First-principles data

reaction CoCp2(g) + CH3OH(g) → Co(s) + 2 CpH(g) + HCHO(g); optB88-vdW//rev-vdW-DF2 (remark: this method missed its lab check, putting depositions too far uphill); ΔE_rxn (electronic): 0.71 eV; thermodynamic driving force as ΔG of reaction at 200 °C, each gas at 1 bar: -0.13 eV; thermodynamic driving force as ΔG of reaction at 300 °C, each gas at 1 bar: -0.28 eV; thermodynamic driving force as ΔG of reaction at 400 °C, each gas at 1 bar: -0.42 eV
uncovered (111) face of iridium, band of the rock of CH3 bonded to N (the 3rd highest in wavenumber of 3 such; one mode per cell) at the reacting site after the step SiMe3* → SiMe2* + Me* (earlier: SiMe3(NMe2) dissociates at its bond to NMe2), 1.0 nm² cell; GGA-PBEsol (remark: not checked against measurements; the product may have lower forms); IIR per cell (E ⊥ surface): 0.0 km/mol
aqueous conversion of [TiO(C2H3O2)2(OH)2]²⁻ (distorted octahedral, singlet, ligand bound by 3 carboxyl O) to [TiO(C2H3O2)2(OH)2]²⁻ (square pyramidal, singlet, ligand bound by 2 carboxyl O), ligand, in any protonation state: acetate; ωB97M-V/SMD//B3LYP-D4 with no outer waters (remark: not checked against measurements); Gibbs energy change under standard-state conditions at 25 °C: 3.6 kJ mol⁻¹
reactant complex of the gas-phase protolysis Sc(Me-amd)Cp2 + N2H4 → Sc(NH2NH)Cp2 + HMe-amd, singlet; HMe-amd: N,N'-dimethylacetamidine, Me-amd: N,N'-dimethylacetamidinate; r2SCAN-D4//ωB97X-D3(BJ) (remark: not checked against measurements); 298 K enthalpy referenced to the isolated reactants: -41.4 kJ mol⁻¹
bismuth at the coincidence boundary joining the (110) planes of molybdenum and body-centred cubic tantalum, one solute atom per 0.63 nm², matched at 9:8 surface cells, rotated by 19.5°, Ta strained by 1.1% and 1.1%; RPBE (remark: the same calculation in r2SCAN missed its lab check; an idealized interface, with no sites tried inside the Ta; an atom of the conductor has entered the other material); ΔW_sep per solute atom (Rice-Wang), solute on the Ta fracture surface, negative for embrittlement: -4.74 eV
B occupying a lattice site of Si with additional H near the interface between a film of HfO2 and its Si(001) substrate, 0.0 Å into the amorphous HfO2 from interface 1, the upper (001) face of Si against HfO2; r²SCAN (remark: one site in one model; the passivant doesn't stay bonded at the defect; includes a wider rearrangement of the stack; the same calculation in HSE06 missed its lab check); energy of the +2/0 charge transition level above the valence-band maximum of silicon: 0.28 eV
clean Y2O3(111) surface of the bixbyite phase, top Y atom (originally bonded to 5 O) carrying 3 Cl and 1 DME (the surface has 3 H on its O atoms; DME = 1,2-dimethoxyethane), 1.94 nm² cell; r2SCAN+rVV10 (remark: a state may be metastable); Y Bader charge: 2.19 e; combined Bader charge of the ligands: -2.44 e; displacement of the Y atom toward the vacuum: 0.79 Å; shortest Y–surface bond length: 2.16 Å; remaining back-bond count of the Y atom to the surface: 3
(0001) surface of AlN, hydrogen-terminated away from the reaction site, reaction Ga(C2H5)3(g) + NH2* → NH(Ga(C2H5)2)* + C2H6(g) (exchange with a surface group; the two bonds swap partners) at a surface Al atom, H on three top atoms in four, a neighbouring Al bears H, 1.00 nm² cell; ωB97M-V//r2SCAN+rVV10 (remark: not checked against measurements; the surface rearranged as it relaxed); energy of the separated products relative to the separated reactants: -1.29 eV; reaction energy ΔE, separated reactants → adsorbed products (before desorption): -2.03 eV; energy required to desorb the gaseous product: 0.74 eV